Computed values

According to r²SCAN, Sm2MgSiO6 (P21/c) has a B0 of 178 GPa.

According to r²SCAN, Al2Pt3Si4 (P-3m1) has a formation enthalpy of -0.67 eV per atom.

At the r2SCAN+U level, Ta2IrFeO8 (Cmm2) (remark: the magnetic order is undecided) shows a magnetic moment per atom of 0.08 μB/atom.

At the r²SCAN level, Pt2NiSi3 (P212121) shows a modulus of elasticity in shear of 82 GPa and a tensile modulus of 214 GPa.

According to r2SCAN+rVV10, GeAs2O7 (P1) has a formation enthalpy of -1.43 eV per atom.

According to r²SCAN, Co2Au3Al3 (P4/mmm) has a formation enthalpy of -0.37 eV per atom.

At the RPBE level, a (001)-oriented ZnCu3Ni9V3 surface (P21/m) (slab: large) shows a RPBE-calculated hydrogen adsorption energy ΔE_H* of -0.29 eV, a RPBE-calculated sulfur adsorption energy ΔE_S* of -0.90 eV and a DFT-RPBE ΔΔE_ads(H − S) of 0.61 eV.

At the r²SCAN level, Al2PdRu (Pmma) shows a formation enthalpy of -0.87 eV per atom.

According to r2SCAN+rVV10, zinc-blende magnesium selenide has an average volume per atom of 26.0 Å³ per atom.

According to r²SCAN, YB3F12 (Fm-3c) has a calculated smallest direct band-gap energy Eg,dir of 9.00 eV.

At the r²SCAN level, zircon-type yttrium arsenate shows a formation enthalpy of -2.61 eV per atom.

According to r2SCAN+U, FeMg3Si4O12 (Pm) has an average volume per atom of 8.2 Å³ per atom.

According to r²SCAN, CaBa3H2S3 (P4/mmm) has a B0 of 42 GPa.

At the r²SCAN level, PtNiW (C2/c) shows a modulus of elasticity in shear of 121 GPa and a tensile modulus of 318 GPa.

At the r²SCAN level, Lu7BiO12 (C2/c) shows a magnetic moment per atom of 0.00 μB/atom.

According to r2SCAN+rVV10, BiLi2Cs (Pmmn) has a calculated bandgap of 0.77 eV.